Computed values

Within r2SCAN, Pd5PtGe3 (Amm2) is found to have a mean separation ⟨d⟩ between palladium and its 10 closest neighbors of 2.771 angstrom.
Zn2PdAg3Ca4 (C2, No. 5) was studied in r2SCAN, where its mean separation ⟨d⟩ between palladium and its 10 closest neighbors equals 2.967 angstrom and its mean separation ⟨d⟩ between silver and its 10 closest neighbors equals 3.012 angstrom.